{"compound": "baddeleyite-type hafnium(IV) oxide", "system": "In(Hf)-H(i) associate, total spin moment of 1 μB in the -1 charge state and 0 μB in the -2 charge state, with a metastable structure in the -1 charge state", "method": "r2SCAN + one-dimensional multiphonon theory with HSE06 coupling", "remark": "one charge is never the lowest (negative U); the pair isn't bound at some charges; from an extrapolated curve; such values missed their lab check badly, and real capture can be far faster", "direct multiphonon capture cross-section at 300 K (electron capture at charge -1) [cm²]": 2.5e-18}
{"compound": "rutile (titanium(IV) oxide)", "system": "point defect Au(Ti), M_tot = 0 μ_B at q = +1, M_tot = 1 μ_B at q = 0", "method": "r2SCAN + one-dimensional multiphonon theory with HSE06 coupling", "remark": "one charge is never the lowest (negative U); depends on the cell's size; a lower state was found; from an extrapolated curve; other routes probably dominate; such values missed their lab check badly, and real capture can be far faster", "direct multiphonon capture cross-section at 300 K (electron capture at charge +1) [cm²]": 2.8e-15}
{"compound": "bixbyite In2O3", "space_group": "Ia-3", "system": "Hg on In's site, on the In site with 6 O neighbours at a mean 2.19 Å, net spin 0 μB at charge +1 and 1 μB at charge 0", "method": "HISS + one-dimensional multiphonon theory with HSE06 coupling", "remark": "a lower electronic state was found; other routes probably dominate; depends on where the coupling is taken; such values missed their lab check badly, and real capture can be far faster", "direct multiphonon capture cross-section at 300 K (electron capture at charge +1) [cm²]": 9.5e-23}
{"compound": "wurtzite AlN", "space_group": "P63mc", "system": "K on Al's site, net spin 0 μB at charge 0 and 1 μB at charge -1", "method": "HSE06 + one-dimensional multiphonon theory", "remark": "the spin is unsure; may be a broken-symmetry spin state; the carrier changes its orbital on the way; from an extrapolated curve; other routes probably dominate; depends on where the coupling is taken; such values missed their lab check badly, and real capture can be far faster", "direct multiphonon capture cross-section at 300 K (hole capture at charge -1) [cm²]": 7.5e-16, "direct multiphonon capture cross-section at 150 K (hole capture at charge -1) [cm²]": 8.1e-16, "direct multiphonon capture cross-section at 450 K (hole capture at charge -1) [cm²]": 9.9e-16, "direct multiphonon capture coefficient at 300 K (hole capture at charge -1) [cm³/s]": 7e-09, "activation energy of the capture cross-section near 300 K (hole capture at charge -1) [eV]": 0.01}